DFT results

interstitial H near the interface of pseudomorphic Si0.5Ge0.5 on Si(001), 4.1 Å from interface 1 into the Si, q = +1: bonded to 2 Si, q = -1: bonded to 1 Si
functional: TASK
remark: one site in one model; a metastable level in HSE06; the same calculation in HSE06 missed its lab check
+1/0 CTL relative to the Si0.5Ge0.5 VBM: 0.25 eV
0/-1 CTL relative to the Si0.5Ge0.5 VBM: 0.09 eV